Simulation summary

| formula | space group | case | method | remark | defect formation energy [eV] |
|---|---|---|---|---|---|
| Sr₅Ga₅Bi | P6̄m2 | V_{Sr}× (5-fold site), 33-site supercell, all Δμ = 0 relative to the elemental phases | DFT-HSE06 | doubtful: it includes the strain energy of another functional's geometry | 1.50 |
| beta-FeSO₄ | - | Liᵢ×, 48-site supercell, all Δμ = 0 relative to the elemental phases | DFT-r2SCAN | - | -0.77 |
| Ba9SrCa2 | P4/mmm | neutral O interstitial, 24-atom cell, from the pure elements | WC | doubtful: it includes the strain energy of another functional's geometry | -4.98 |
| PtBr2I2 | P-1 | neutral Br vacancy (site 2 of 2), 30-atom cell, from the pure elements | DFT (LDA) | doubtful: it includes the strain energy of another functional's geometry | 1.53 |
| ordered Mg₀.₅Cd₀.₅S₀.₅Te₀.₅ | Pmm2 | V_{Cd}×, 32-site supercell, all Δμ = 0 relative to the elemental phases | optB88-vdW | doubtful: it includes the strain energy of another functional's geometry | 2.58 |
| ordered Ta₀.₆Nb₀.₄N | P6̄m2 | V_{Nb}×, 40-site supercell, all Δμ = 0 relative to the elemental phases | PET-OMat-S (machine-learned potential) | - | 2.88 |
| Rb₂ThCl₂I₄ | C2/m | V_{Rb}×, 36-site supercell, all Δμ = 0 relative to the elemental phases | DFT-HSE06 | doubtful: it includes the strain energy of another functional's geometry | 4.80 |
| Y₂PtGa₈ | P4/mmm | V_{Ga}× (site 2 of 3), 33-site supercell, all Δμ = 0 relative to the elemental phases | SG4 | doubtful: it includes the strain energy of another functional's geometry | 1.33 |
| Ru₆CoAg | P4/mmm | V_{Co}×, 32-site supercell, all Δμ = 0 relative to the elemental phases | DFT-HSE06 | doubtful: it includes the strain energy of another functional's geometry | 2.73 |
| ordered Mg₀.₁₂₅Cd₀.₅Hg₀.₃₇₅S | P3m1 | V_{Cd}× (site 4 of 4), 48-site supercell, all Δμ = 0 relative to the elemental phases | GAM | doubtful: it includes the strain energy of another functional's geometry | 3.87 |
| Ni₂Cu₇ | P6̄2m | V_{Cu}× (11-fold site), nickel-rich, 27 atoms/cell | MS-PBEl | doubtful: it includes the strain energy of another functional's geometry | 0.93 |
| NiAl₅ | I4/mcm | V_{Ni}×, nickel-rich, 48 atoms/cell | TPSS | doubtful: it includes the strain energy of another functional's geometry | 2.75 |
| Mo₃S₃I | R3̄ | Sᵢ×, 28-site supercell, all Δμ = 0 relative to the elemental phases | MACE-MPA-0 (machine-learned potential) | - | 1.14 |
| ordered Hf₃In₀.₇₅Ga₀.₂₅ | P4/mmm | V_{Hf}× (site 5 of 5), 32-site supercell, all Δμ = 0 relative to the elemental phases | DFT-r2SCAN | - | 2.18 |
| Ga₃Al₃NAs₅ | Pm | Al_{As}× (site 1 of 5), 24-site supercell, all Δμ = 0 relative to the elemental phases | optB88-vdW | doubtful: it includes the strain energy of another functional's geometry | 2.94 |
| UAs | Fm3̄m | V_{As}×, arsenic-rich, 32 atoms/cell | MACE-MPA-0 (machine-learned potential) | - | 4.03 |
| Cu₃Al | P6₃/mmc | Al_{Cu}×, aluminum-rich, 24 atoms/cell | DFT-PBEsol | - | -0.34 |
| NiAu₅Cu₆ | Cmmm | V_{Au}× (site 1 of 3), 36-site supercell, all Δμ = 0 relative to the elemental phases | DFT-r2SCAN | - | 1.00 |
| Y2Sc3InN6 | P2/m | neutral N vacancy (next to 2 Sc and 4 Y), 24-atom cell, from the pure elements | DFT-PBEsol | - | 3.78 |
| SrPd₂SiAs | I4mm | Pdᵢ×, 25-site supercell, all Δμ = 0 relative to the elemental phases | optPBE-vdW | doubtful: it includes the strain energy of another functional's geometry | 2.04 |
| MgYZn4 | P6/mmm | neutral Y vacancy, 36-atom cell, from the pure elements | DFT-HSE06 | doubtful: it includes the strain energy of another functional's geometry | 3.27 |
| Nb₅WC₃ | P3m1 | Nb_{W}×, 36-site supercell, all Δμ = 0 relative to the elemental phases | DFT-r2SCAN | - | -0.85 |
| Pd₁₂Sn₃Bi | P4/mmm | Pd_{Sn}× (site 2 of 2), 32-site supercell, all Δμ = 0 relative to the elemental phases | MACE-MPA-0 (machine-learned potential) | - | 1.94 |
| In₃Al₃P₄Sb₂ | P1 | Oᵢ×, 24-site supercell, all Δμ = 0 relative to the elemental phases | DFT-HSE06 | doubtful: it includes the strain energy of another functional's geometry | -1.63 |
| EuZn | P4/mmm | Eu_{Zn}×, zinc-rich, 32 atoms/cell | DFT-r2SCAN | - | 1.81 |
| Zr2AuZn | I4/mmm | neutral Zr interstitial, 32-atom cell, from the pure elements | DFT-r2SCAN | - | 2.42 |
| Hf₂CoCu₃Al₂ | P3m1 | V_{Co}×, 32-site supercell, all Δμ = 0 relative to the elemental phases | PET-OMat-S (machine-learned potential) | - | 1.74 |
| PtGaGe | F-43m | neutral Ga vacancy, 24-atom cell, from the pure elements | PET-MAD-S 1.6 (machine-learned potential) | - | 1.25 |
| CoGa₅ | I4/mcm | Bᵢ×, cobalt-rich, 24 atoms/cell | DFT-r2SCAN | - | 1.44 |
| Ti₂Ir₉Ni | P4/mmm | Ir_{Ti}×, 48-site supercell, all Δμ = 0 relative to the elemental phases | DFT-r2SCAN | - | 3.12 |
| ZrTi₂VN₄ | F222 | v_{Ti}× (site 1 of 2), 32-site supercell, all Δμ = 0 relative to the elemental phases | DFT-r2SCAN | - | 3.20 |
| Cs2CuAuCl2Br4 | I4/mmm | neutral Cs vacancy, 30-atom cell, from the pure elements | DFT-PBEsol | doubtful | 4.65 |